* zinc blende GaAs, vacancy-Si pair (V_Ga–Si_As), net spin 0 μB at charge 0 and 1 μB at charge -1: DFT-HSE06 (remark: it has rearranged away from the named sites; the same atoms are lower as another defect; one charge is never the lowest (negative U); one vibration describes it poorly; such barriers missed their lab check, and real ones can be far lower) classical e⁻ capture barrier (CCD curve crossing, q_initial = 0) 0.06 eV
* 2H-AlN, H-Ca pair (Hᵢ–Ca_Al), net spin 1 μB at charge +1 and 0 μB at charge 0: HISS (remark: such barriers missed their lab check, and real ones can be far lower) classical barrier for hole capture at charge state 0 (configuration-coordinate diagram) 0.00 eV, Marcus activation energy for hole capture by the defect in charge state 0 0.00 eV
* wurtzite ZnO in P6₃mc, no. 186, As incorporated on the O sublattice (As_O), net spin 1 μB at charge +2 and 2 μB at charge +1, in a metastable form at charge +2: DD-r2SCAN (remark: one charge is never the lowest (negative U); a lower electronic state was found; from an extrapolated curve; such barriers missed their lab check, and real ones can be far lower) classical e⁻ capture barrier (CCD curve crossing, q_initial = +2) 1.67 eV
* zinc-blende GaP in F-43m, vacancy of P, net spin 1 μB at charge +2 and 0 μB at charge +1: DD-r2SCAN (remark: one charge is never the lowest (negative U); such barriers missed their lab check, and real ones can be far lower) classical barrier for hole capture at charge state +1 (configuration-coordinate diagram) 0.11 eV